Simulation summary

formula; case; method; remark; core-level C 1s binding energy (from the vacuum level of the adsorbate-free surface, calibrated to one measured line) [eV]
bare hexagonal La2O3(0001); C atom (bonded to N and 2 C, and to La of the surface) of intact adsorbed aniline, coverage 0.83 per nm²; PBEsol ΔSCF on r²SCAN+rVV10 geometries; "its lab check passed, but had no case like this; a little less sure, as it converged slowly"; 290.94